| Formula | Symmetry | Case | Theory | Remark | Specific surface energy [J/m2] |
|---|---|---|---|---|---|
| NiFe | P6̄m2, no. 187 | (112̄0)-oriented surface, 4.9 Å film | GGA-PBE | doubtful: it includes the strain energy of another functional's geometry | 2.58 |
| W₂MoSi₆ | C222, no. 21 | (001)-oriented surface, 19.8 Å film | GGA-PBEsol | - | 2.25 |
| CoNi₃ | P6₃/mmc, no. 194 | (0001)-oriented surface, 8.0 Å film | GGA-PBEsol | - | 2.26 |
| ε-dititanium nitride | P4₂/mnm, no. 136 | (001)-oriented surface, 6.0 Å film | r²SCAN+rVV10 | doubtful: it includes the strain energy of another functional's geometry | 3.14 |
| NaCl-type caesium fluoride | - | (110)-oriented surface, 4.3 Å film | PBE+D3 | - | 0.37 |
| rutile ZnF2 | P42/mnm | (001) surface, 4.7 Å film | DFT-LDA | - | 1.24 |
| ordered Mg₀.₇₅Zn₀.₂₅O | P4/mmm, no. 123 | (110)-oriented surface, 10.6 Å film | rigid-ion Morse (force field) | - | 1.08 |
| TaNbAsP | Imm2, no. 44 | (010)-oriented surface, 10.2 Å film | GGA-PBEsol | - | 2.80 |
| BiSi₂TaO₈ | I4̄m2, no. 119 | (100)-oriented surface, 3.4 Å film | MACE-MPA-0 (machine-learned potential) | - | 0.69 |
| W3MoSi8 | Immm | (010) surface, 7.9 Å film | r²SCAN | doubtful: it includes the strain energy of another functional's geometry | 2.54 |
| rock-salt rubidium fluoride | Fm3̄m, no. 225 | (001)-oriented surface, 11.2 Å film | WC | doubtful: it includes the strain energy of another functional's geometry | 0.14 |
| Si₂CGe | Pmn2₁, no. 31 | (100)-oriented surface, 11.7 Å film | GGA-PBEsol | doubtful: it includes the strain energy of another functional's geometry | 0.67 |
| ordered CdSe₀.₅Te₀.₅ | Pmn2₁, no. 31 | (100)-oriented surface, 6.7 Å film | PET-OMat-S (machine-learned potential) | - | 0.20 |
| RhTe2 | Pnnm | (100) surface, 8.1 Å film | GGA-PBEsol | - | 1.03 |
| tetragonal BaNi2As2 | I4/mmm | (101) surface, 11.6 Å film | GGA-PBEsol | - | 0.77 |
| PtHg₂GaPb₂ | R3̄m, no. 166 | (112̄0)-oriented surface, 9.5 Å film | r²SCAN | doubtful: it includes the strain energy of another functional's geometry | 0.52 |
| Si5C2Ge3 | I-4m2 | (100) surface, 5.4 Å film | r²SCAN | doubtful: it includes the strain energy of another functional's geometry | 1.25 |
| orthorhombic nickel monogermanide | Pnma, no. 62 | (100)-oriented surface, 5.4 Å film | MACE-MPA-0 (machine-learned potential) | - | 1.41 |
| MgBeO₂ | P3m1, no. 156 | (112̄0)-oriented surface, 13.5 Å film | GGA-PBE | doubtful: it includes the strain energy of another functional's geometry | 0.47 |
| Mo₃CrN₄ | P6̄m2, no. 187 | (112̄0)-oriented surface, 7.0 Å film | PET-OMat-S (machine-learned potential) | - | 2.08 |
| Mg₂ZnSi₂ | P2/c, no. 13 | (001)-oriented surface, 16.7 Å film | PET-OMAD-S (machine-learned potential) | - | 0.83 |
| tetragonal Zr₂Fe | - | (101)-oriented surface, 4.2 Å film | DFT-LDA | doubtful: it includes the strain energy of another functional's geometry | 1.94 |
| HfSiC₂ | P3m1, no. 156 | (112̄0)-oriented surface, 10.0 Å film | GGA-PBEsol | doubtful: it includes the strain energy of another functional's geometry | 1.43 |
| ordered Zr₀.₅Ti₀.₅Si | P2₁/m, no. 11 | (010)-oriented surface, 3.7 Å film | MACE-MPA-0 (machine-learned potential) | - | 1.81 |